HSE06 hybrid DFT predicts that the (110) surface of Co2Pt3Cu in P4/mmm (7.6 Å film) has a net moment of 0.97 μB/atom.
HSE06 hybrid DFT predicts that DyS in Fm-3m (remark: not the ground state) has a net moment of 2.11 μB/atom.
DFT (PBEsol) gives Co2Ni2Cu in No. 164 a net moment of 0.86 μB/atom.
DFT (PBEsol) gives TiMnCo2 in No. 123 a net moment of 1.21 μB/atom.
DFT-LDA predicts that Ni3Pd3AgBi in No. 38 has a net moment of 0.01 μB/atom.
AM05 predicts that AgCuF3 (001) in No. 62 (d_slab = 5.5 Å) (remark: doubtful) has a net moment of 0.00 μB/atom.
DFT (PBEsol) predicts that Co4Pd8Ni3Pt in No. 160 has a net moment of 0.77 μB/atom.
DFT (PBEsol) gives RbMnSe2 (100) in No. 119 (d_slab = 3.9 Å) a net moment of 1.00 μB/atom.
PBEsol+SOC predicts that NpS2 (001) in No. 129 (d_slab = 7.5 Å) has a net moment of 1.05 μB/atom.
DFT (PBEsol) gives Ca4FeO5 (100) in No. 87 (d_slab = 3.7 Å) a net moment of 0.40 μB/atom.
HSE06 hybrid DFT predicts that Ir2Co (101) in No. 139 (d_slab = 10.3 Å) has a net moment of 0.85 μB/atom.
DFT (PBEsol) predicts that Ni4Pd in No. 71 has a net moment of 0.59 μB/atom.
DFT-LDA gives Mg3VRh4 (110) in No. 123 (d_slab = 6.5 Å) (remark: doubtful) a net moment of 0.00 μB/atom.
DFT (PBEsol) gives Fr3FeF6 (110) in No. 225 (d_slab = 13.5 Å) a net moment of 0.50 μB/atom.
EV93 predicts that LaFeF6 in No. 225 has a net moment of 0.62 μB/atom.
DFT (PBEsol) gives Co2Pt4CuAl in No. 8 a net moment of 0.42 μB/atom.
In the lab, CoFe (phase not stated) shows a saturation moment per atom of 2.4 μB (293 K). DFT (PBEsol) gives CoFe in No. 166 a net moment of 2.21 μB/atom.
RS-DDH predicts that Cs2MoOF5 in No. 107 has a net moment of 0.11 μB/atom.
HISS predicts that Cu2MnSiS4 in I-42m has a net moment of 0.62 μB/atom.
N12 gives PdNi5 (11-20) in No. 187 (d_slab = 3.8 Å) a net moment of 0.61 μB/atom.
DFT (PBEsol) gives Ca2Ru3O8 (110) in No. 12 (d_slab = 5.0 Å) a net moment of 0.12 μB/atom.
vdW-DF-C09 gives Fe2HfSi2 (010) in No. 57 (d_slab = 13.9 Å) a net moment of 0.19 μB/atom.
DFT (PBEsol) predicts that SrCuMnSe3 (010) in No. 11 (d_slab = 7.8 Å) has a net moment of 0.67 μB/atom.
DFT (PBEsol) gives Co2Pd3Ni4 (110) in No. 12 (d_slab = 10.2 Å) a net moment of 0.85 μB/atom.